First-principles data

When a freestanding ZrO<sub>2</sub> membrane with (101) faces and 16 cation layers, derived from the polar oIII polymorph (Pca2_1) (polar c axis, bare surfaces, positive and negative faces defined by the polarization before relaxation) is calculated with r2SCAN+rVV10 (remark: this method missed its lab check; the film left that phase as it relaxed, and what it became depends on the search), the deviation of the cation interplanar spacing d_1,2 from its bulk value (planes indexed from the surface with positive polarization charge) is -18.0 %, the deviation of the cation interplanar spacing d_2,3 from its bulk value (planes indexed from the surface with positive polarization charge) is 12.0 %, the deviation of the cation interplanar spacing d_3,4 from its bulk value (planes indexed from the surface with positive polarization charge) is -3.8 %, the deviation of the cation interplanar spacing d_4,5 from its bulk value (planes indexed from the surface with positive polarization charge) is 0.4 %, the deviation of the cation interplanar spacing d_5,6 from its bulk value (planes indexed from the surface with positive polarization charge) is -1.2 % and the deviation of the cation interplanar spacing d_6,7 from its bulk value (planes indexed from the surface with positive polarization charge) is -0.8 %.
We ran r2SCAN+rVV10 on an M-phase (P21/c) HfO<sub>2</sub> (100) film with 6 layers of metal ions and vacuum on both sides (3 H<sub>2</sub>O adsorbed on each surface per 27 Å² cell) (remark: not checked against measurements; some molecules are loosely bound and turn easily; sensitive to the arrangement of H) and found that its cation interlayer relaxation Δd_1,2 vs. bulk (counted from the higher-E<sub>vac</sub> surface) is 0.1 %, its cation interlayer relaxation Δd_2,3 vs. bulk (counted from the higher-E<sub>vac</sub> surface) is -0.1 %, its cation interlayer relaxation Δd_3,4 vs. bulk (counted from the higher-E<sub>vac</sub> surface) is 0.0 %, its cation interlayer relaxation Δd_4,5 vs. bulk (counted from the higher-E<sub>vac</sub> surface) is -0.1 % and its cation interlayer relaxation Δd_5,6 vs. bulk (counted from the higher-E<sub>vac</sub> surface) is -0.1 %.